Relaxed structures from a DFT study of these cases:
- a 2-atom Sn cluster on 4H-SiC(0001), with one H on each top Si atom
- a single Sn adatom on 4H-SiC(0001), with one H on each top Si atom
- a 3-atom Sn cluster on 4H-SiC(0001), with one H on each top Si atom
- a 4-atom Sn cluster on 4H-SiC(0001), with one H on each top Si atom
- a 5-atom Sn cluster on 4H-SiC(0001), with one H on each top Si atom
- a 6-atom Sn cluster on 4H-SiC(0001), with one H on each top Si atom

They can include metastable forms and reference structures, such as a clean host or a free molecule. Learned potentials proposed many of the starting structures, and made any amorphous part.

A slab (C48H24Si48Sn6, net moment 2 μB), relaxed in r2SCAN+rVV10 with the first 36 atoms held:
126
Lattice="10.6518 0 0 -5.3259 9.2248 0 0 0 29.3" pbc="T T F"
H 0 0 2
H 5.326 0 2
H 2.663 1.537 2
H 7.989 1.537 2
H 0 3.075 2
H 5.326 3.075 2
H -2.663 4.612 2
H 2.663 4.612 2
H 0 6.15 2
H 5.326 6.15 2
H -2.663 7.687 2
H 2.663 7.687 2
C 0 0 3.098
C 5.326 0 3.098
C 2.663 1.537 3.098
C 7.989 1.537 3.098
C 0 3.075 3.098
C 5.326 3.075 3.098
C -2.663 4.612 3.098
C 2.663 4.612 3.098
C 0 6.15 3.098
C 5.326 6.15 3.098
C -2.663 7.687 3.098
C 2.663 7.687 3.098
Si 3.551 0 3.729
Si 8.876 0 3.729
Si 0.888 1.537 3.729
Si 6.214 1.537 3.729
Si -1.775 3.075 3.729
Si 3.551 3.075 3.729
Si 0.888 4.612 3.729
Si 6.214 4.612 3.729
Si -1.775 6.15 3.729
Si 3.551 6.15 3.729
Si -4.438 7.687 3.729
Si 0.888 7.687 3.729
C 3.55 -0.001 5.617
C 8.877 0 5.617
C 0.887 1.537 5.617
C 6.213 1.537 5.617
C -1.775 3.074 5.617
C 3.55 3.075 5.617
C 0.888 4.611 5.617
C 6.213 4.612 5.617
C -1.774 6.149 5.617
C 3.551 6.15 5.617
C -4.438 7.688 5.617
C 0.888 7.687 5.617
Si 2.662 1.536 6.245
Si 7.988 1.536 6.245
Si -0.001 3.073 6.245
Si 5.325 3.074 6.244
Si 2.663 4.612 6.245
Si 7.988 4.611 6.245
Si 0 6.148 6.245
Si 5.326 6.149 6.244
Si -2.663 7.685 6.245
Si 2.663 7.686 6.245
Si -0.001 9.223 6.245
Si 5.325 9.223 6.246
C 0 -0.001 8.131
C 2.66 1.535 8.129
C 7.987 1.536 8.129
C -0.001 3.071 8.13
C 5.324 3.073 8.128
C 2.662 4.61 8.129
C 7.989 4.61 8.129
C 0 6.147 8.129
C 5.326 6.149 8.128
C -2.663 7.685 8.129
C 2.663 7.687 8.13
C -0.002 9.222 8.129
Si 4.436 1.535 8.761
Si 9.762 1.534 8.765
Si 1.774 3.072 8.762
Si 7.099 3.072 8.761
Si -0.888 4.609 8.763
Si 4.438 4.611 8.76
Si 1.775 6.149 8.761
Si 7.101 6.147 8.762
Si -0.888 7.683 8.763
Si 4.437 7.685 8.764
Si -3.552 9.221 8.764
Si 1.774 9.222 8.763
C 4.436 1.536 10.652
C 9.763 1.534 10.659
C 1.773 3.072 10.654
C 7.099 3.072 10.653
C -0.887 4.609 10.656
C 4.438 4.611 10.651
C 1.774 6.149 10.654
C 7.101 6.148 10.656
C -0.888 7.685 10.656
C 4.437 7.686 10.658
C -3.551 9.223 10.658
C 1.775 9.223 10.656
Si 5.325 0 11.267
Si 2.663 1.537 11.272
Si 7.987 1.537 11.274
Si 0 3.073 11.276
Si 5.325 3.074 11.268
Si 2.662 4.611 11.264
Si 7.988 4.609 11.267
Si 0 6.148 11.271
Si 5.325 6.148 11.27
Si -2.663 7.686 11.274
Si 2.662 7.686 11.274
Si -5.325 9.223 11.277
H 5.325 0 12.761
H 2.665 1.539 12.766
H 7.983 1.538 12.767
H 0.003 3.077 12.769
H 5.322 3.075 12.76
H 2.663 4.611 12.757
H 7.988 4.607 12.762
H 0 6.148 12.765
H 5.323 6.144 12.764
H -2.661 7.686 12.766
H 2.658 7.681 12.767
H -5.325 9.221 12.769
Sn 6.342 2.373 15.841
Sn 1.96 4.897 15.818
Sn 4.747 0.011 15.868
Sn 3.212 2.381 15.889
Sn 7.585 4.939 15.868
Sn 4.765 5.074 15.9

A slab (C48H24Si48Sn6, net moment 2 μB), relaxed in r2SCAN+rVV10 with the first 36 atoms held:
126
Lattice="10.6518 0 0 -5.3259 9.2248 0 0 0 29.3" pbc="T T F"
H 0 0 2
H 5.326 0 2
H 2.663 1.537 2
H 7.989 1.537 2
H 0 3.075 2
H 5.326 3.075 2
H -2.663 4.612 2
H 2.663 4.612 2
H 0 6.15 2
H 5.326 6.15 2
H -2.663 7.687 2
H 2.663 7.687 2
C 0 0 3.098
C 5.326 0 3.098
C 2.663 1.537 3.098
C 7.989 1.537 3.098
C 0 3.075 3.098
C 5.326 3.075 3.098
C -2.663 4.612 3.098
C 2.663 4.612 3.098
C 0 6.15 3.098
C 5.326 6.15 3.098
C -2.663 7.687 3.098
C 2.663 7.687 3.098
Si 3.551 0 3.729
Si 8.876 0 3.729
Si 0.888 1.537 3.729
Si 6.214 1.537 3.729
Si -1.775 3.075 3.729
Si 3.551 3.075 3.729
Si 0.888 4.612 3.729
Si 6.214 4.612 3.729
Si -1.775 6.15 3.729
Si 3.551 6.15 3.729
Si -4.438 7.687 3.729
Si 0.888 7.687 3.729
C 3.551 -0.001 5.617
C 8.876 -0.001 5.617
C 0.888 1.536 5.617
C 6.214 1.537 5.617
C -1.775 3.075 5.617
C 3.551 3.074 5.617
C 0.887 4.612 5.617
C 6.214 4.612 5.617
C -1.775 6.15 5.617
C 3.55 6.149 5.617
C -4.439 7.686 5.617
C 0.888 7.686 5.617
Si 2.663 1.536 6.245
Si 7.989 1.536 6.245
Si 0 3.073 6.245
Si 5.326 3.074 6.245
Si -2.663 4.611 6.245
Si 2.662 4.611 6.245
Si 0 6.148 6.245
Si 5.325 6.148 6.245
Si -2.664 7.686 6.244
Si 2.662 7.686 6.245
Si 0 9.224 6.245
Si 5.325 9.223 6.245
C 2.663 1.536 8.129
C 7.988 1.536 8.13
C -0.001 3.072 8.129
C 5.325 3.073 8.13
C 2.662 4.61 8.129
C 7.988 4.61 8.129
C -0.001 6.147 8.129
C 5.325 6.148 8.129
C -2.664 7.685 8.128
C 2.662 7.685 8.129
C 0 9.223 8.129
C 5.325 9.222 8.129
Si 4.438 1.535 8.762
Si 9.763 1.534 8.764
Si 1.773 3.072 8.762
Si 7.1 3.072 8.764
Si -0.889 4.609 8.762
Si 4.437 4.609 8.762
Si 1.775 6.147 8.762
Si 7.1 6.147 8.761
Si -0.888 7.685 8.76
Si 4.436 7.685 8.763
Si -3.552 9.222 8.761
Si 1.775 9.222 8.764
C 4.438 1.536 10.656
C 9.764 1.535 10.659
C 1.774 3.074 10.655
C 7.101 3.073 10.657
C -0.888 4.61 10.654
C 4.438 4.609 10.656
C 1.775 6.148 10.654
C 7.102 6.147 10.652
C -0.889 7.686 10.651
C 4.437 7.686 10.656
C -3.552 9.221 10.652
C 1.774 9.223 10.658
Si 2.662 1.535 11.267
Si 7.988 1.536 11.275
Si 0 3.075 11.274
Si 5.326 3.073 11.274
Si -2.663 4.612 11.272
Si 2.663 4.611 11.271
Si -0.001 6.149 11.266
Si 5.327 6.149 11.267
Si -2.663 7.686 11.269
Si 2.662 7.686 11.273
Si -5.325 9.223 11.273
Si -0.001 9.222 11.271
H 2.66 1.534 12.761
H 7.986 1.537 12.767
H 0.002 3.079 12.767
H 5.323 3.074 12.766
H -2.663 4.615 12.765
H 2.662 4.612 12.765
H -0.001 6.15 12.759
H 5.327 6.148 12.761
H -2.661 7.684 12.76
H 2.661 7.68 12.766
H -5.321 9.22 12.766
H -0.005 9.22 12.765
Sn 0.51 5.816 15.816
Sn 3.053 1.479 15.871
Sn -2.295 5.639 15.883
Sn 5.538 5.781 15.87
Sn -3.869 8.344 15.85
Sn -0.741 8.332 15.888

A slab (C48H24Si48Sn6), relaxed in r2SCAN+rVV10 with the first 36 atoms held:
126
Lattice="10.6518 0 0 -5.3259 9.2248 0 0 0 29.3" pbc="T T F"
H 0 0 2
H 5.326 0 2
H 2.663 1.537 2
H 7.989 1.537 2
H 0 3.075 2
H 5.326 3.075 2
H -2.663 4.612 2
H 2.663 4.612 2
H 0 6.15 2
H 5.326 6.15 2
H -2.663 7.687 2
H 2.663 7.687 2
C 0 0 3.098
C 5.326 0 3.098
C 2.663 1.537 3.098
C 7.989 1.537 3.098
C 0 3.075 3.098
C 5.326 3.075 3.098
C -2.663 4.612 3.098
C 2.663 4.612 3.098
C 0 6.15 3.098
C 5.326 6.15 3.098
C -2.663 7.687 3.098
C 2.663 7.687 3.098
Si 3.551 0 3.729
Si 8.876 0 3.729
Si 0.888 1.537 3.729
Si 6.214 1.537 3.729
Si -1.775 3.075 3.729
Si 3.551 3.075 3.729
Si 0.888 4.612 3.729
Si 6.214 4.612 3.729
Si -1.775 6.15 3.729
Si 3.551 6.15 3.729
Si -4.438 7.687 3.729
Si 0.888 7.687 3.729
C 3.551 0 5.617
C 8.876 -0.001 5.617
C 0.888 1.537 5.617
C 6.214 1.536 5.617
C -1.775 3.074 5.617
C 3.551 3.074 5.617
C 0.888 4.612 5.617
C 6.214 4.612 5.617
C -1.775 6.149 5.617
C 3.551 6.149 5.617
C -4.438 7.687 5.617
C 0.888 7.686 5.617
Si 2.663 1.536 6.245
Si 7.989 1.536 6.245
Si -0.001 3.074 6.245
Si 5.326 3.073 6.245
Si 2.663 4.611 6.245
Si 7.989 4.611 6.245
Si -0.001 6.148 6.245
Si 5.326 6.149 6.244
Si -2.663 7.686 6.245
Si 2.662 7.685 6.245
Si -0.001 9.223 6.245
Si 5.325 9.224 6.245
C 2.662 1.535 8.129
C 7.988 1.534 8.13
C -0.001 3.073 8.13
C 5.325 3.072 8.129
C 2.663 4.61 8.129
C 7.988 4.61 8.129
C -0.001 6.147 8.13
C 5.326 6.148 8.128
C -2.664 7.686 8.13
C 2.662 7.685 8.129
C -0.001 9.221 8.129
C 5.325 9.223 8.129
Si 4.437 1.533 8.762
Si 9.763 1.535 8.764
Si 1.774 3.072 8.764
Si 7.101 3.072 8.762
Si -0.889 4.609 8.764
Si 4.438 4.61 8.761
Si 1.774 6.147 8.763
Si 7.101 6.147 8.762
Si -0.889 7.684 8.764
Si 4.437 7.685 8.762
Si -3.552 9.223 8.764
Si 1.774 9.221 8.764
C 4.437 1.534 10.653
C 9.764 1.535 10.657
C 1.775 3.072 10.657
C 7.101 3.072 10.654
C -0.888 4.61 10.658
C 4.438 4.61 10.653
C 1.775 6.148 10.657
C 7.101 6.148 10.655
C -0.888 7.685 10.658
C 4.437 7.687 10.654
C -3.551 9.223 10.658
C 1.774 9.222 10.657
Si 2.664 1.536 11.274
Si 7.989 1.536 11.273
Si 0 3.073 11.274
Si 5.326 3.072 11.265
Si 2.663 4.611 11.268
Si 7.988 4.611 11.271
Si 0 6.148 11.274
Si 5.325 6.15 11.267
Si -2.663 7.686 11.274
Si 2.664 7.686 11.273
Si -0.001 9.224 11.274
Si 5.326 9.223 11.274
H 5.325 0.004 12.766
H 2.668 1.539 12.766
H 7.987 1.538 12.764
H 0.001 3.073 12.766
H 5.324 3.067 12.756
H 2.664 4.611 12.763
H 7.982 4.609 12.765
H 0 6.147 12.766
H 5.324 6.153 12.758
H -2.665 7.683 12.765
H 2.667 7.683 12.766
H 5.325 9.218 12.766
Sn 4.161 4.596 15.591
Sn 6.474 2.856 15.742
Sn 6.615 6.121 15.781
Sn 3.975 2.874 17.897
Sn 4.102 6.247 17.955
Sn 6.361 4.473 18.15

A slab (C48H24Si48Sn6, net moment 2 μB), relaxed in r2SCAN+rVV10 with the first 36 atoms held:
126
Lattice="10.6518 0 0 -5.3259 9.2248 0 0 0 29.3" pbc="T T F"
H 0 0 2
H 5.326 0 2
H 2.663 1.537 2
H 7.989 1.537 2
H 0 3.075 2
H 5.326 3.075 2
H -2.663 4.612 2
H 2.663 4.612 2
H 0 6.15 2
H 5.326 6.15 2
H -2.663 7.687 2
H 2.663 7.687 2
C 0 0 3.098
C 5.326 0 3.098
C 2.663 1.537 3.098
C 7.989 1.537 3.098
C 0 3.075 3.098
C 5.326 3.075 3.098
C -2.663 4.612 3.098
C 2.663 4.612 3.098
C 0 6.15 3.098
C 5.326 6.15 3.098
C -2.663 7.687 3.098
C 2.663 7.687 3.098
Si 3.551 0 3.729
Si 8.876 0 3.729
Si 0.888 1.537 3.729
Si 6.214 1.537 3.729
Si -1.775 3.075 3.729
Si 3.551 3.075 3.729
Si 0.888 4.612 3.729
Si 6.214 4.612 3.729
Si -1.775 6.15 3.729
Si 3.551 6.15 3.729
Si -4.438 7.687 3.729
Si 0.888 7.687 3.729
C 3.551 0 5.617
C 8.877 0 5.617
C 0.888 1.537 5.617
C 6.214 1.538 5.617
C -1.775 3.075 5.617
C 3.551 3.075 5.617
C 0.888 4.612 5.617
C 6.214 4.612 5.617
C -1.775 6.15 5.617
C 3.551 6.15 5.617
C -4.438 7.687 5.617
C 0.888 7.687 5.617
Si 0 0 6.245
Si 5.326 0 6.244
Si 2.663 1.537 6.245
Si 7.989 1.538 6.245
Si 0 3.075 6.245
Si 5.326 3.075 6.245
Si -2.663 4.613 6.245
Si 2.664 4.612 6.245
Si 0.001 6.15 6.245
Si 5.326 6.15 6.246
Si -2.663 7.687 6.245
Si 2.664 7.687 6.245
C 0 0 8.129
C 5.326 0 8.127
C 2.663 1.537 8.129
C 7.99 1.538 8.128
C 0 3.075 8.129
C 5.326 3.075 8.128
C -2.662 4.613 8.129
C 2.664 4.612 8.129
C 0 6.149 8.129
C 5.327 6.15 8.13
C -2.663 7.687 8.129
C 2.664 7.687 8.128
Si 1.775 -0.001 8.764
Si 7.102 0 8.76
Si -0.886 1.537 8.763
Si 4.439 1.538 8.761
Si 1.776 3.075 8.764
Si 7.102 3.075 8.762
Si -0.887 4.612 8.764
Si 4.439 4.613 8.765
Si -3.55 6.15 8.766
Si 1.776 6.15 8.764
Si -0.888 7.687 8.762
Si 4.439 7.687 8.765
C 7.102 -0.001 10.65
C -0.886 1.538 10.654
C 4.439 1.538 10.652
C 1.775 3.076 10.656
C 7.102 3.076 10.653
C -0.888 4.612 10.656
C 4.438 4.612 10.658
C -3.55 6.149 10.659
C 1.776 6.15 10.656
C -0.888 7.687 10.653
C 4.439 7.688 10.658
C -3.551 9.224 10.656
Si 0 0.001 11.275
Si 5.327 0 11.266
Si 2.663 1.537 11.268
Si 7.989 1.537 11.265
Si 0 3.075 11.273
Si 5.327 3.074 11.27
Si -2.663 4.611 11.275
Si 2.663 4.612 11.275
Si 5.326 6.15 11.277
Si 0 6.15 11.269
Si -2.662 7.688 11.274
Si 2.663 7.689 11.271
H -0.001 0.005 12.767
H 5.329 0.001 12.757
H 2.665 1.536 12.761
H 7.987 1.535 12.756
H 0.001 3.074 12.766
H 5.329 3.071 12.763
H 2.661 4.611 12.768
H 7.991 4.606 12.767
H 5.324 6.149 12.767
H -0.001 6.152 12.763
H -2.656 7.691 12.766
H 2.66 7.692 12.764
Sn 3.109 2.094 15.828
Sn 8.701 2.124 15.82
Sn -0.952 8.815 15.777
Sn 5.905 2.283 15.909
Sn 0.607 6.486 15.861
Sn 2.156 8.824 15.915

A slab (C48H24Si48Sn6, net moment 2 μB), relaxed in r2SCAN+rVV10 with the first 36 atoms held:
126
Lattice="10.6518 0 0 -5.3259 9.2248 0 0 0 29.3" pbc="T T F"
H 0 0 2
H 5.326 0 2
H 2.663 1.537 2
H 7.989 1.537 2
H 0 3.075 2
H 5.326 3.075 2
H -2.663 4.612 2
H 2.663 4.612 2
H 0 6.15 2
H 5.326 6.15 2
H -2.663 7.687 2
H 2.663 7.687 2
C 0 0 3.098
C 5.326 0 3.098
C 2.663 1.537 3.098
C 7.989 1.537 3.098
C 0 3.075 3.098
C 5.326 3.075 3.098
C -2.663 4.612 3.098
C 2.663 4.612 3.098
C 0 6.15 3.098
C 5.326 6.15 3.098
C -2.663 7.687 3.098
C 2.663 7.687 3.098
Si 3.551 0 3.729
Si 8.876 0 3.729
Si 0.888 1.537 3.729
Si 6.214 1.537 3.729
Si -1.775 3.075 3.729
Si 3.551 3.075 3.729
Si 0.888 4.612 3.729
Si 6.214 4.612 3.729
Si -1.775 6.15 3.729
Si 3.551 6.15 3.729
Si -4.438 7.687 3.729
Si 0.888 7.687 3.729
C 3.551 0 5.617
C 8.877 0 5.617
C 0.888 1.537 5.617
C 6.214 1.538 5.617
C -1.775 3.075 5.617
C 3.551 3.075 5.617
C 0.888 4.611 5.617
C 6.214 4.613 5.617
C -1.775 6.149 5.617
C 3.551 6.149 5.617
C -4.438 7.687 5.617
C 0.888 7.687 5.617
Si 0 0 6.245
Si 5.327 0 6.244
Si 2.663 1.537 6.245
Si 7.989 1.538 6.245
Si 0 3.074 6.245
Si 5.326 3.075 6.245
Si -2.663 4.613 6.245
Si 2.663 4.612 6.245
Si 0.001 6.149 6.245
Si 5.326 6.15 6.245
Si -2.662 7.687 6.245
Si 2.664 7.687 6.245
C 0.001 0 8.128
C 5.327 -0.001 8.127
C 2.663 1.537 8.128
C 7.99 1.539 8.128
C 0 3.075 8.13
C 5.325 3.076 8.128
C -2.662 4.614 8.129
C 2.662 4.612 8.129
C 0.001 6.148 8.128
C 5.326 6.15 8.128
C -2.661 7.687 8.129
C 2.664 7.686 8.128
Si 1.776 -0.001 8.763
Si 7.103 0 8.759
Si -0.887 1.537 8.763
Si 4.439 1.537 8.76
Si 1.775 3.074 8.764
Si 7.101 3.076 8.761
Si -0.887 4.612 8.765
Si 4.437 4.614 8.762
Si 1.776 6.149 8.763
Si -3.551 6.15 8.763
Si -0.886 7.686 8.762
Si 4.439 7.688 8.762
C 4.439 1.537 10.649
C 1.777 -0.001 10.656
C 7.102 0.002 10.65
C -0.887 1.538 10.656
C 1.776 3.075 10.657
C 7.101 3.077 10.651
C -0.888 4.612 10.659
C 4.438 4.613 10.654
C -3.551 6.149 10.656
C 1.775 6.149 10.656
C -0.886 7.686 10.654
C 4.439 7.688 10.655
Si 0.001 0.001 11.272
Si 5.327 0 11.265
Si 2.665 1.537 11.271
Si 7.988 1.539 11.268
Si 0.001 3.074 11.276
Si 5.325 3.074 11.267
Si 2.664 4.612 11.275
Si 7.988 4.611 11.275
Si 0 6.15 11.275
Si 5.325 6.15 11.271
Si -2.661 7.686 11.27
Si 2.662 7.688 11.266
H 0 -0.001 12.765
H 5.329 0.004 12.756
H 2.67 1.537 12.764
H 7.984 1.54 12.76
H 0 3.071 12.767
H 5.325 3.07 12.757
H 2.67 4.613 12.767
H 7.982 4.608 12.767
H 0 6.156 12.766
H 5.325 6.15 12.764
H -2.661 7.686 12.763
H 2.661 7.69 12.76
Sn 5.777 4.285 15.833
Sn 0.299 8.501 15.777
Sn 3.102 8.586 15.807
Sn 7.258 1.908 15.898
Sn 4.147 2.007 15.934
Sn -2.491 8.758 15.859

A slab (C48H24Si48Sn6), relaxed in r2SCAN+rVV10 with the first 36 atoms held:
126
Lattice="10.6518 0 0 -5.3259 9.2248 0 0 0 29.3" pbc="T T F"
H 0 0 2
H 5.326 0 2
H 2.663 1.537 2
H 7.989 1.537 2
H 0 3.075 2
H 5.326 3.075 2
H -2.663 4.612 2
H 2.663 4.612 2
H 0 6.15 2
H 5.326 6.15 2
H -2.663 7.687 2
H 2.663 7.687 2
C 0 0 3.098
C 5.326 0 3.098
C 2.663 1.537 3.098
C 7.989 1.537 3.098
C 0 3.075 3.098
C 5.326 3.075 3.098
C -2.663 4.612 3.098
C 2.663 4.612 3.098
C 0 6.15 3.098
C 5.326 6.15 3.098
C -2.663 7.687 3.098
C 2.663 7.687 3.098
Si 3.551 0 3.729
Si 8.876 0 3.729
Si 0.888 1.537 3.729
Si 6.214 1.537 3.729
Si -1.775 3.075 3.729
Si 3.551 3.075 3.729
Si 0.888 4.612 3.729
Si 6.214 4.612 3.729
Si -1.775 6.15 3.729
Si 3.551 6.15 3.729
Si -4.438 7.687 3.729
Si 0.888 7.687 3.729
C 3.551 0 5.617
C 8.877 0 5.617
C 0.888 1.538 5.617
C 6.214 1.538 5.617
C -1.775 3.075 5.617
C 3.551 3.075 5.617
C 0.888 4.613 5.617
C 6.215 4.613 5.617
C -1.774 6.15 5.617
C 3.552 6.15 5.617
C -4.438 7.688 5.617
C 0.888 7.687 5.617
Si 0.001 0 6.246
Si 5.327 0 6.245
Si 2.663 1.538 6.245
Si 7.99 1.538 6.245
Si 0.001 3.076 6.246
Si 5.327 3.076 6.245
Si -2.662 4.614 6.246
Si 2.664 4.613 6.246
Si 0.001 6.15 6.246
Si 5.327 6.151 6.246
Si -2.662 7.688 6.246
Si 2.664 7.688 6.246
C 0.001 0.001 8.129
C 5.327 0.001 8.128
C 2.663 1.538 8.129
C 7.991 1.538 8.128
C 0.001 3.077 8.129
C 5.327 3.076 8.128
C -2.661 4.615 8.129
C 2.664 4.614 8.129
C 0.001 6.151 8.13
C 5.328 6.152 8.129
C -2.662 7.689 8.13
C 2.664 7.688 8.129
Si 1.777 0.001 8.765
Si 7.103 0.001 8.762
Si -0.885 1.539 8.763
Si 4.439 1.539 8.761
Si 1.777 3.076 8.765
Si 7.103 3.077 8.76
Si -0.886 4.614 8.766
Si 4.439 4.615 8.762
Si -3.549 6.152 8.766
Si 1.776 6.152 8.765
Si -0.887 7.688 8.764
Si 4.44 7.689 8.765
C 1.777 0 10.658
C 7.103 0.001 10.654
C -0.885 1.538 10.654
C 4.438 1.538 10.652
C 1.776 3.076 10.657
C 7.104 3.076 10.651
C -0.886 4.614 10.659
C 4.439 4.615 10.653
C -3.549 6.151 10.659
C 1.776 6.152 10.658
C -0.887 7.688 10.656
C 4.439 7.688 10.659
Si 0.001 0.001 11.275
Si 5.326 0.001 11.269
Si 2.665 1.538 11.274
Si 7.991 1.538 11.263
Si 0.001 3.076 11.275
Si 5.327 3.076 11.262
Si -2.662 4.613 11.275
Si 2.664 4.614 11.274
Si 5.327 6.149 11.275
Si 0.001 6.152 11.277
Si -2.661 7.688 11.277
Si 2.664 7.689 11.274
H -0.002 0.004 12.766
H 5.327 0.003 12.761
H 2.671 1.538 12.766
H 7.993 1.541 12.757
H -0.001 3.072 12.766
H 5.331 3.078 12.751
H 2.665 4.614 12.764
H 7.985 4.606 12.767
H 5.326 6.144 12.767
H 0 6.156 12.768
H -2.656 7.691 12.769
H 2.662 7.694 12.766
Sn 6.839 1.696 15.444
Sn 4.298 3.137 15.623
Sn 4.761 0.18 16.756
Sn 7.123 4.231 16.769
Sn 7.741 1.12 18.113
Sn 5.292 2.585 18.307

A slab (C48H24Si48Sn6, net moment 2 μB), relaxed in PBEsol with the first 36 atoms held:
126
Lattice="10.6518 0 0 -5.3259 9.2248 0 0 0 29.3" pbc="T T F"
H 0 0 2
H 5.326 0 2
H 2.663 1.537 2
H 7.989 1.537 2
H 0 3.075 2
H 5.326 3.075 2
H -2.663 4.612 2
H 2.663 4.612 2
H 0 6.15 2
H 5.326 6.15 2
H -2.663 7.687 2
H 2.663 7.687 2
C 0 0 3.098
C 5.326 0 3.098
C 2.663 1.537 3.098
C 7.989 1.537 3.098
C 0 3.075 3.098
C 5.326 3.075 3.098
C -2.663 4.612 3.098
C 2.663 4.612 3.098
C 0 6.15 3.098
C 5.326 6.15 3.098
C -2.663 7.687 3.098
C 2.663 7.687 3.098
Si 3.551 0 3.729
Si 8.876 0 3.729
Si 0.888 1.537 3.729
Si 6.214 1.537 3.729
Si -1.775 3.075 3.729
Si 3.551 3.075 3.729
Si 0.888 4.612 3.729
Si 6.214 4.612 3.729
Si -1.775 6.15 3.729
Si 3.551 6.15 3.729
Si -4.438 7.687 3.729
Si 0.888 7.687 3.729
C 3.551 0 5.617
C 8.877 0 5.617
C 0.888 1.537 5.617
C 6.214 1.537 5.617
C -1.775 3.075 5.617
C 3.551 3.075 5.617
C 0.888 4.612 5.617
C 6.214 4.612 5.617
C 3.551 6.15 5.617
C -1.775 6.15 5.617
C -4.438 7.687 5.617
C 0.888 7.687 5.617
Si 0 0 6.247
Si 5.326 0 6.247
Si 2.663 1.537 6.247
Si 7.989 1.538 6.247
Si 0.001 3.075 6.247
Si 5.326 3.075 6.247
Si -2.662 4.613 6.247
Si 2.664 4.612 6.247
Si 0.001 6.15 6.247
Si 5.327 6.15 6.248
Si -2.663 7.687 6.247
Si 2.664 7.687 6.247
C 0.001 0 8.132
C 5.326 0 8.131
C 2.663 1.538 8.132
C 7.989 1.538 8.131
C 0.001 3.075 8.132
C 5.327 3.075 8.131
C -2.662 4.613 8.132
C 2.664 4.612 8.133
C 5.327 6.15 8.133
C 0.001 6.15 8.132
C -2.663 7.688 8.132
C 2.664 7.687 8.132
Si 1.776 0 8.768
Si 7.102 0 8.766
Si -0.887 1.538 8.766
Si 4.439 1.538 8.766
Si 1.776 3.075 8.767
Si 7.102 3.075 8.766
Si -0.887 4.612 8.768
Si 4.439 4.612 8.768
Si 1.776 6.15 8.768
Si -3.55 6.15 8.768
Si -0.887 7.688 8.767
Si 4.439 7.687 8.768
C 1.776 0 10.661
C 7.102 0 10.656
C -0.887 1.538 10.659
C 4.439 1.538 10.658
C 1.776 3.075 10.661
C 7.102 3.075 10.658
C -0.887 4.613 10.661
C 4.439 4.612 10.662
C -3.549 6.15 10.663
C 1.777 6.15 10.662
C -0.887 7.688 10.659
C 4.439 7.688 10.661
Si 0 0.001 11.278
Si 5.327 0 11.277
Si 2.664 1.537 11.276
Si 7.989 1.537 11.274
Si 0 3.075 11.276
Si 5.328 3.074 11.278
Si -2.663 4.611 11.278
Si 2.664 4.612 11.278
Si 0.001 6.151 11.276
Si 5.327 6.15 11.28
Si -2.661 7.688 11.28
Si 2.663 7.689 11.278
H -0.003 0.005 12.783
H 5.326 0 12.782
H 2.67 1.54 12.784
H 7.991 1.538 12.78
H -0.003 3.072 12.783
H 5.329 3.068 12.785
H 2.661 4.61 12.784
H 7.99 4.604 12.783
H 5.325 6.15 12.783
H 0.004 6.156 12.785
H -2.653 7.692 12.785
H 2.658 7.694 12.785
Sn 3.089 2.07 15.819
Sn 8.67 2.102 15.813
Sn -0.978 8.795 15.781
Sn 5.879 2.267 15.917
Sn 0.584 6.474 15.857
Sn 2.129 8.807 15.935
